Calculated properties

InSc5 in Cmcm, orthorhombic / PBEsol (remark: the magnetic order is undecided) / largest atom-resolved magnetic moment 0.22 μ_B / spontaneous magnetization 0.07 T / magnitude of the spin polarisation of the Fermi-level density of states 16 % / FM stabilisation energy against the most favourable competing order 0.0 meV per magnetic atom
AgCaSi2 in Cmcm, orthorhombic / r²SCAN / ρ 4.28 g/cc / ΔE vs. competing phases 131 meV atom⁻¹ / atomization energy per atom 3.83 eV per atom / DOS at EF 0.30 per eV per atom
Al2Se2S in Imm2, orthorhombic / HSE06 / theoretical bandgap energy 3.26 eV
BiIn2La in P4/mmm, tetragonal / r2SCAN+rVV10 / volume per atom 28.1 Å^3/atom
UBa4N4(2 0 -3) surface in C2/m, monoclinic / r²SCAN / workfunction 2.34 eV
CuCrTe2 in R3m / r²SCAN (remark: the magnetic order is undecided) / largest atom-resolved magnetic moment 3.27 μ_B / spontaneous magnetization 0.37 T / magnitude of the spin polarisation of the Fermi-level density of states 68 % / FM stabilisation energy against the most favourable competing order 4 meV per magnetic atom
Sc5Se8 in C2/m, monoclinic / r²SCAN / electrical resistivity at 300 K 71.6 μΩ·cm
Hg3GeO4 in P1, triclinic / r²SCAN / static dielectric constant 9.9
SnHgCu2TeS3 in Cm, monoclinic / r²SCAN / EPC constant λ at a p-type doping level of 0.1 holes/atom (r2SCAN) 0.25 / logarithmic average phonon frequency ω_log at 0.1 holes per atom in r2SCAN 10.7 meV / r2SCAN-based critical temperature for superconductivity in anisotropic theory under p-type doping of 0.1 holes per atom 0.0 K / r2SCAN-calculated critical temperature for superconductivity at a hole doping level of 0.1 per atom 0.0 K
CuCaSi2 in Cmcm, orthorhombic / r²SCAN / reflectance at a wavelength of 58.4 nm from time-dependent density functional theory 2.2 % / reflectance at a wavelength of 30.4 nm from time-dependent density functional theory 0.91 % / TDDFT absorption depth at 58.4 nm 36.0 nm / TDDFT absorption depth at 30.4 nm 24.9 nm / ratio of the absorption depth at 30.4 nm to that at 58.4 nm 0.69
Ag3PSe4 in Pmn21, orthorhombic / r²SCAN / optical dielectric constant calculated with r2SCAN 8.19
Ta2SrN3 in P63/mcm, hexagonal / r²SCAN / theoretical bandgap energy 0.00 eV